## BiSbSeTe<sub>2</sub>, sheet, bilayer, 0° twist, Te atop Se
PBEsol+D3 results
remark: doubtful
electron affinity: 4.31 eV

## InGaS<sub>2</sub>, sheet, bilayer, one layer rotated by 180°, S directly above S
r²SCAN+D4 results
remark: doubtful
electron affinity: 4.05 eV

## InGaTe2, sheet, two layers, parallel, Te over a hollow
PBE0+D3(BJ)-ATM results
remark: doubtful
electron affinity: 3.37 eV

## ScBiSe<sub>2</sub>Te, sheet
r2SCAN meta-GGA results
remark: doubtful
electron affinity: 4.85 eV

## BiInSeTe<sub>2</sub>, sheet
SCAN results
remark: doubtful
electron affinity: 4.91 eV

## HgGeSe<sub>2</sub>, sheet
HSE06 hybrid DFT results
remark: doubtful
electron affinity: 5.35 eV

## tungsten(IV) sulfide, sheet, bilayer, 180° twist, S on top of W
DFT-LDA results
electron affinity: 4.17 eV

## Bi2Te3, sheet, two layers, parallel, Te over Bi
DFT-LDA results
electron affinity: 4.60 eV

## Ga<sub>2</sub>TeSe, sheet
r²SCAN+rVV10 results
remark: doubtful
electron affinity: 4.06 eV

## Sc<sub>2</sub>SeTe<sub>2</sub>, sheet, bilayer, 0° twist, Te atop Se
HSE03 results
remark: doubtful
electron affinity: 4.65 eV

## Ge<sub>2</sub>SbBiSe<sub>5</sub>, sheet, bilayer, 180° twist, Se above subsurface Se
rev-vdW-DF2 results
remark: doubtful
electron affinity: 4.89 eV

## BiSbSTe2, sheet, two layers, turned 180°, Te over Te
r²SCAN+rVV10 results
remark: doubtful
electron affinity: 4.23 eV

## WSSe, sheet, two layers, turned 180°, S over Se
LAK results
remark: doubtful
electron affinity: 3.18 eV

## GeSb2STe3, sheet
DFT-LDA results
remark: doubtful
electron affinity: 4.57 eV

## PbSe, sheet, two layers, turned 180°, Pb over a hollow
HSE06@PBE results
remark: doubtful
electron affinity: 5.50 eV

## WSTe, sheet
PBE+D3(BJ) results
remark: doubtful
electron affinity: 3.01 eV

## cadmium dichloride, sheet, bilayer, 180° twist, Cl above subsurface Cl
PBE+D3(BJ) results
electron affinity: 4.20 eV

## Y<sub>2</sub>Te<sub>2</sub>Se, sheet, bilayer, 180° twist, Te on top of Y
r²SCAN+D3(BJ)-ATM results
electron affinity: 4.89 eV

## germanium carbide, sheet
DFT-LDA results
electron affinity: 2.82 eV

## Ga<sub>2</sub>SeS, sheet, bilayer, 180° twist, S on top of Ga
r²SCAN+D3(BJ) results
remark: doubtful
electron affinity: 3.65 eV

## InGaSe2, sheet
PBE0@PBE results
remark: doubtful
electron affinity: 3.82 eV

## MnBi<sub>2</sub>Te<sub>4</sub>, sheet, bilayer, parallel stacking, Te above subsurface Te
PBE+D3(BJ) results
electron affinity: 4.09 eV

## molybdenum(IV) telluride, sheet, bilayer, 180° twist, Te on top of Mo
DFT-LDA results
electron affinity: 4.12 eV

## boron monophosphide, sheet, bilayer, parallel stacking, B above a hollow site
DFT-LDA results
remark: doubtful
electron affinity: 4.58 eV

## cadmium diiodide, sheet, two monolayers in the same orientation, iodine above iodine
HSE06@PBE results
electron affinity: 3.63 eV

## cobaltous bromide, sheet, bilayer, parallel stacking, Br above subsurface Br
HSEsol results
remark: doubtful: the run may have ended in a false, metastable or unconverged electronic or spin state
electron affinity: 4.08 eV

## SiSSe, sheet, two layers, parallel, Se over Se
PBE+D3(BJ) results
remark: doubtful
electron affinity: 5.43 eV

## GeSb<sub>2</sub>S<sub>4</sub>, sheet
HSE06 hybrid DFT results
remark: doubtful
electron affinity: 5.86 eV

## plumbous iodide, sheet, bilayer, parallel stacking, I above subsurface I
r²SCAN+D3(BJ) results
electron affinity: 3.73 eV

## Bi2Te2Se, sheet, two layers, parallel, Te over Te
rSCAN results
electron affinity: 4.46 eV

## stannic sulfide, sheet
MS2 results
electron affinity: 5.06 eV

## Zn2PBr, sheet, two layers, parallel, Br over Zn
r2SCAN meta-GGA results
electron affinity: 3.80 eV